First-principles data

At the DFT (r2SCAN) level, the (010) surface of SrBi2Ta2O9 (space group Aea2) (ending in 2 O over Ta, from the bulk band edges) shows an electron affinity of 4.18 eV. Experiment gives SrBi2Ta2O9 (Cmc21) an electron affinity of 3.4 eV (film, XPS).
According to hybrid DFT (HSE06), the (0001) face of MoSeS (space group #164) (terminated by S over Mo, from the bulk band edges) has an electron affinity of 4.48 eV.
At the r2SCAN+rVV10 level, the (1110) face of Zn2CdMg2Te5 (space group #119) (terminated by Zn2CdMg2Te5 over Zn2CdMg2Te5, from the bulk band edges) shows an electron affinity of 3.70 eV.
According to DFT (r2SCAN), the (110) face of cubic YOF (space group #216) (terminated by a half layer of YOF over YOF, from the bulk band edges) has an electron affinity of -0.03 eV.
At the hybrid DFT (HSE06) level, the (101) surface of KCuAlF6 (space group Pnma) (ending in F over Cu and K, from the bulk band edges) shows an electron affinity of 3.55 eV.
At the hybrid DFT (HSE06) level, the (100) face of TiLuO3 (space group #62) (terminated by 2 O over Lu, from the bulk band edges) shows an electron affinity of 1.62 eV.
At the hybrid DFT (HSE06) level, the (101) face of Mn2Ba2OSe2F2 (space group #139) (terminated by a half layer of Se over F, from the bulk band edges) shows an electron affinity of 2.07 eV.
According to hybrid DFT (HSE06), the (101) surface of BaMn2P2 (space group I4/mmm) (ending in P over Mn, from the bulk band edges) has an electron affinity of 3.88 eV.
According to hybrid DFT (HSE06), the (11-20) face of AlI3O9 (space group #173) (terminated by a half layer of Al over O, from the bulk band edges) has an electron affinity of 3.85 eV.
At the DFT (r2SCAN) level, the (11-20) face of Ru2BaO6 (space group #162) (terminated by 2 O over O, from the bulk band edges) shows an electron affinity of 4.58 eV.
According to DFT (r2SCAN), the (001) face of Ge7Si25 (space group #1) (terminated by Ge3Si over 4 Si, from the bulk band edges) has an electron affinity of 4.17 eV.
At the r2SCAN+rVV10 level, the (010) face of ZnMgSe2 (space group #31) (terminated by ZnSe over MgSe, from the bulk band edges) shows an electron affinity of 3.98 eV.
According to hybrid DFT (HSE06), the (110) face of Ti8SrBa7O24 (space group #107) (terminated by a half layer of O over Ba3SrTi4O4, from the bulk band edges) has an electron affinity of 3.63 eV.
At the hybrid DFT (HSE06) level, the (010) surface of RbOH (space group Cmc21) (ending in H over O, from the bulk band edges) shows an electron affinity of -0.65 eV.
At the r2SCAN+U level, the (001) face of CoZnSr3O6 (space group #15) (terminated by O over Sr, from the bulk band edges) shows an electron affinity of 3.18 eV.
According to hybrid DFT (HSE06), the (110) surface of Sn2SiS4 (space group P21/c) (ending in Sn over S, from the bulk band edges) has an electron affinity of 3.15 eV.
At the hybrid DFT (HSE06) level, the (011) surface of AgInSeS (space group I212121) (ending in S over In, from the bulk band edges) shows an electron affinity of 5.04 eV.
At the r2SCAN+U level, the (01-15) surface of ZnMn3O7 (space group R-3) (ending in O over O, Zn, O (out of MnO2), MnO (out of MnO2), Mn, O and MnO, from the bulk band edges) shows an electron affinity of 5.68 eV.
At the DFT (r2SCAN) level, the (11-20) surface of Sr4Zn3F14 (space group P-62m) (ending in F over F and 2 Zn, from the bulk band edges) shows an electron affinity of 2.71 eV.
At the DFT (r2SCAN) level, the (010) face of ZnCd2O3 (space group #44) (terminated by Cd over O, from the bulk band edges) shows an electron affinity of 5.48 eV.
At the hybrid DFT (HSE06) level, the (102) face of C16H12NiO12 (space group #2) (terminated by H over a half layer of H, O, O and CO2, from the bulk band edges) shows an electron affinity of 3.68 eV.
According to hybrid DFT (HSE06), the (0001) face of ilmenite-type SnMnO3 (space group #148) (terminated by Mn over 3 O, from the bulk band edges) has an electron affinity of 3.07 eV.
At the hybrid DFT (HSE06) level, the (11-1) face of Cs2In2Te6O16 (space group #2) (terminated by O over O (out of CsO2), CsO (out of CsO2) and Te, from the bulk band edges) shows an electron affinity of 2.34 eV.
According to hybrid DFT (HSE06), the (11-20) face of CdMg4Te5 (space group #156) (terminated by CdMg4Te5 over CdMg4Te5, from the bulk band edges) has an electron affinity of 3.49 eV.